Compound & Case & Functional & Remark & Overall reaction energy per atom removed [eV] \\
\hline
amorphous HfF4 & reaction Hf* + 4 F* + 2 CH4(g) → Hf vacancy + HfF2(CH3)2(g) + 2 HF(g) at a top Hf atom (originally bonded to 6 F), simulation cell with a 1.39 nm² cross-section parallel to the surface & rev-vdW-DF2//r2SCAN+rVV10 & r2SCAN+rVV10 missed its lab check on which materials etch; one site of one small amorphous model & 6.80 \\